Calculated properties

DFT (PBE) gives neutral antisite Zn on the Be sublattice (ZnBe) (site 2 of 2) in Be$_{3}$O$_{4}$Zn (I$\bar{4}$2m, no. 121) (biaxial ε$_{∥}$ = +0.5% on (001), 32 atoms/cell) a calculated widest gap near the Fermi level of 4.058 eV and a calculated gap between filled and empty levels of 4.058 eV.